At the DFT-r2SCAN level, the (011) surface of double perovskite LiLa2SbO6 (remark: perhaps lowered by a distortion) shows a γ_surf of 1.16 J/m².

At the DFT-r2SCAN level, the (10-11) surface of rhombohedral Sc2ZrW2ReOs2 [R-3m, rhombohedral] shows a γ_surf of 2.53 J/m².

According to DFT-r2SCAN, the (10-2) surface of triclinic K7SrAl8O15N [P-1, triclinic] has a γ_surf of 1.17 J/m².

According to DFT-r2SCAN, the (011) surface of orthorhombic Ca24PdSn3O32 [Amm2, orthorhombic] (remark: may be polar) has a γ_surf of 0.79 J/m².

At the DFT-r2SCAN level, the (0001) surface of rhombohedral Si4BC4P [R3m, rhombohedral] (remark: may be polar) shows a γ_surf of 3.17 J/m².

According to DFT-r2SCAN, the (112) surface of tetragonal TaAl2Ge [I4/mmm, tetragonal] has a γ_surf of 0.77 J/m².

At the DFT-r2SCAN level, the (001) surface of tetragonal Ca9Pt2O9 [I4/mmm, tetragonal] shows a γ_surf of 0.38 J/m².

At the DFT-r2SCAN level, the (105) surface of MgTi4C2N3 [Immm] shows a γ_surf of 1.49 J/m².

At the DFT-r2SCAN level, the (10-17) surface of calcite-type InBO3 [R-3c, rhombohedral] shows a γ_surf of 1.20 J/m².

According to DFT-r2SCAN, the (013) surface of orthorhombic Ni5Pt3 [Immm, orthorhombic] has a γ_surf of 2.16 J/m².

At the r2SCAN+rVV10 level, the (111) surface of PtZnGe [F-43m] shows a γ_surf of 1.13 J/m².

At the r2SCAN+rVV10 level, the (11-20) surface of rhombohedral Sb2TeSe2 [R3m, rhombohedral] shows a γ_surf of 0.48 J/m².

According to DFT-r2SCAN, the (001) surface of orthorhombic NaYSiO4 [Pnma, orthorhombic] (remark: may be polar) has a γ_surf of 1.38 J/m².

According to r2SCAN+rVV10, the (110) surface of tetragonal ordered KGa0.5Al0.5Te2 [I-42m, tetragonal] has a γ_surf of 0.30 J/m².

At the DFT-r2SCAN level, the (110) surface of MgTa2N4 [Cmcm] shows a γ_surf of 1.64 J/m².

According to DFT-r2SCAN, the (112) surface of Y4Al4O11 [P1] has a γ_surf of 1.56 J/m².

At the r2SCAN+rVV10 level, the (010) surface of Si2O3Se [Cm] shows a γ_surf of 1.64 J/m².

According to DFT-r2SCAN, the (001) surface of orthorhombic LaNiRu [Imma, orthorhombic] has a γ_surf of 1.43 J/m².

According to DFT-r2SCAN, the (101) surface of tetragonal Ca3Al2Te2O12 [I4_1/acd, tetragonal] (remark: may be polar) has a γ_surf of 1.44 J/m².

At the DFT-r2SCAN level, the (012) surface of monoclinic SrNdAlGeO6 [P2_1/m, monoclinic] shows a γ_surf of 1.41 J/m².

According to DFT-PBEsol, the (01-13) surface of trigonal Co3Ir2Zn2Ga4 [P-3m1, trigonal] (non-spin-polarized) has a γ_surf of 1.60 J/m².

According to DFT-r2SCAN, the (10-16) surface of hexagonal ordered W0.5Mo0.5Se1.5S0.5 [P-6m2, hexagonal] (remark: may be polar) has a γ_surf of 0.96 J/m².

At the DFT-r2SCAN level, the (100) surface of Mn8CoNi3Al4 [P-43m] shows a γ_surf of 1.94 J/m².

According to DFT-r2SCAN, the (331) surface of ScTaFe2 [Fm-3m] has a γ_surf of 2.24 J/m².

At the DFT-r2SCAN level, the (110) surface of Zr2Co5AlB2 [P4/mbm] shows a γ_surf of 2.68 J/m².

According to DFT-r2SCAN, the (110) surface of orthorhombic Ga2S3 [Cmc2_1, orthorhombic] has a γ_surf of 0.34 J/m².

At the r2SCAN+rVV10 level, the (112) surface of LiNdCl4 [I41/a] shows a γ_surf of 0.38 J/m².

According to DFT-r2SCAN, the (111) surface of tetragonal MgAg3 [I4/mmm, tetragonal] has a γ_surf of 1.05 J/m².

According to DFT-r2SCAN, the (10-10) surface of hexagonal NaNbO2 [P6_3/mmc, hexagonal] has a γ_surf of 1.62 J/m².

According to DFT-PBEsol, the (0001) surface of trigonal Ho2ScHfRe6Os2 [P3m1, trigonal] has a γ_surf of 2.62 J/m².

At the DFT-r2SCAN level, the (20-1) surface of IrPd11Au4Sn12Sb4 [Cm] shows a γ_surf of 0.87 J/m².

At the DFT-r2SCAN level, the (111) surface of tetragonal CsPd2P4 [I4/mmm, tetragonal] shows a γ_surf of 0.38 J/m².